Simulation summary

compound; case; functional; remark; nuclear quadrupole coupling constant of ⁸⁷Sr [MHz]
tetragonal strontium titanium oxide; H interstitial defect neighboring Al on the Ti site, charge +1, spin 1/2, about C1 symmetry, nucleus: Sr with 1 H at 2.44 Å and 11 O at 2.54 to 2.87 Å, 2.85 Å from the atom with the most spin; DD-PBE0 on HSE06 geometries; "some of the distortion may be the host's own; the sign means little, as η is near 1"; 12.9